First-principles data

Rh [Fm-3m], free-standing 0.67 nm thick (110) film, 5 atomic layers, with 9.8 N atoms/nm² adsorbed in an ordered layer on the top face by r²SCAN (remark: magnetic here, unlike the bulk, perhaps spuriously) → relaxed interlayer spacing (layers 1 and 2 from the top) 1.581 Å, relaxed interlayer spacing (layers 2 and 3 from the top) 1.402 Å, relaxed interlayer spacing (layers 3 and 4 from the top) 1.374 Å
RuAl [Pm-3m], free-standing 1.05 nm thick (110) film, 5 atomic layers, with 7.9 F atoms/nm² adsorbed in an ordered layer on the top face by r²SCAN (remark: magnetic here, unlike the bulk, perhaps spuriously) → relaxed interlayer spacing (layers 1 and 2 from the top) 2.092 Å, relaxed interlayer spacing (layers 2 and 3 from the top) 2.099 Å, relaxed interlayer spacing (layers 3 and 4 from the top) 2.111 Å
CoSi2 [Fm-3m], free-standing 1.23 nm thick (111) film, 12 atomic layers, both faces Si-terminated and cut 0.77 Å above the next Co layer, with 8.2 N atoms/nm² adsorbed in an ordered layer on the top face by r²SCAN (remark: the adsorbed layer is unstable against desorbing as molecules) → relaxed interlayer spacing (layers 1 and 2 from the top) 0.996 Å, relaxed interlayer spacing (layers 2 and 3 from the top) 0.769 Å, relaxed interlayer spacing (layers 3 and 4 from the top) 1.511 Å
Pt [Fm-3m], free-standing 1.11 nm thick (110) film, 8 atomic layers by GGA-PBEsol → relaxed interlayer spacing (layers 1 and 2 from the top) 1.171 Å, relaxed interlayer spacing (layers 2 and 3 from the top) 1.492 Å, relaxed interlayer spacing (layers 3 and 4 from the top) 1.356 Å
Al [Fm-3m], free-standing 1.15 nm thick (111) film, 5 atomic layers, with 7.3 O atoms/nm² adsorbed in an ordered layer on the top face by r²SCAN → relaxed interlayer spacing (layers 1 and 2 from the top) 2.373 Å, relaxed interlayer spacing (layers 2 and 3 from the top) 2.303 Å, relaxed interlayer spacing (layers 3 and 4 from the top) 2.324 Å
MoSi2 [I4/mmm], free-standing 0.39 nm thick (001) film, 3 atomic layers, both faces Si-terminated and cut 1.29 Å above the next Mo layer by r²SCAN (remark: the relaxation wasn't fully converged; magnetic here, unlike the bulk, perhaps spuriously) → relaxed interlayer spacing (layers 1 and 2 from the top) 1.222 Å, relaxed interlayer spacing (layers 2 and 3 from the top) 1.222 Å
Cu [Fm-3m], free-standing 3.04 nm thick (100) film, 17 atomic layers by r²SCAN → relaxed interlayer spacing (layers 1 and 2 from the top) 1.738 Å, relaxed interlayer spacing (layers 2 and 3 from the top) 1.799 Å, relaxed interlayer spacing (layers 3 and 4 from the top) 1.790 Å
Ru [P63/mmc], free-standing 1.17 nm thick (10-10) film, 10 atomic layers, both faces Ru-terminated and cut 0.78 Å above the next layer by r²SCAN (remark: magnetic here, unlike the bulk, perhaps spuriously) → relaxed interlayer spacing (layers 1 and 2 from the top) 0.688 Å, relaxed interlayer spacing (layers 2 and 3 from the top) 1.543 Å, relaxed interlayer spacing (layers 3 and 4 from the top) 0.773 Å
NiSi [Pnma], free-standing 0.51 nm thick (100) film, 8 atomic layers, both faces Si-terminated and cut 0.87 Å above the next Ni layer by r²SCAN → relaxed interlayer spacing (layers 1 and 2 from the top) 0.796 Å, relaxed interlayer spacing (layers 2 and 3 from the top) 0.042 Å, relaxed interlayer spacing (layers 3 and 4 from the top) 0.821 Å
Al3Sc [Pm-3m], free-standing 1.89 nm thick (111) film, 8 atomic layers, with 3.5 N atoms/nm² adsorbed in an ordered layer on the top face by r²SCAN → relaxed interlayer spacing (layers 1 and 2 from the top) 2.538 Å, relaxed interlayer spacing (layers 2 and 3 from the top) 2.381 Å, relaxed interlayer spacing (layers 3 and 4 from the top) 2.368 Å
CoAl [Pm-3m], free-standing 2.96 nm thick (100) film, 21 atomic layers, both faces Al-terminated by GGA-PBEsol → relaxed interlayer spacing (layers 1 and 2 from the top) 1.312 Å, relaxed interlayer spacing (layers 2 and 3 from the top) 1.481 Å, relaxed interlayer spacing (layers 3 and 4 from the top) 1.429 Å
TiN [Fm-3m], free-standing 4.02 nm thick (100) film, 19 atomic layers by r²SCAN → relaxed interlayer spacing (layers 1 and 2 from the top) 2.090 Å, relaxed interlayer spacing (layers 2 and 3 from the top) 2.116 Å, relaxed interlayer spacing (layers 3 and 4 from the top) 2.125 Å
Ir [Fm-3m], free-standing 1.73 nm thick (100) film, 9 atomic layers by r²SCAN → relaxed interlayer spacing (layers 1 and 2 from the top) 1.819 Å, relaxed interlayer spacing (layers 2 and 3 from the top) 1.944 Å, relaxed interlayer spacing (layers 3 and 4 from the top) 1.935 Å
TiSi2 [Fddd], free-standing 1.85 nm thick (010) film, with a the shortest axis and c the longest, 27 atomic layers, both faces Si-terminated and cut 0.72 Å above the next Ti layer by r²SCAN → relaxed interlayer spacing (layers 1 and 2 from the top) 0.596 Å, relaxed interlayer spacing (layers 2 and 3 from the top) 0.671 Å, relaxed interlayer spacing (layers 3 and 4 from the top) 0.477 Å
CoSi [P213], free-standing 1.1 nm thick (100) film, 20 atomic layers, both faces Co/Si-terminated and cut 0.87 Å above the next Co/Si layer, with 5.2 F atoms/nm² adsorbed in an ordered layer on the top face by r²SCAN (remark: magnetic here, unlike the bulk, perhaps spuriously) → relaxed interlayer spacing (layers 1 and 2 from the top, negative as they have swapped) -0.272 Å, relaxed interlayer spacing (layers 2 and 3 from the top) 0.776 Å, relaxed interlayer spacing (layers 3 and 4 from the top) 0.259 Å
CuAl2 [I4/mcm], free-standing 3 nm thick (101) film, 48 atomic layers, both faces Al-terminated and cut 0.34 Å above the next Cu layer by r²SCAN → relaxed interlayer spacing (layers 1 and 2 from the top) 0.255 Å, relaxed interlayer spacing (layers 2 and 3 from the top) 0.400 Å, relaxed interlayer spacing (layers 3 and 4 from the top) 1.152 Å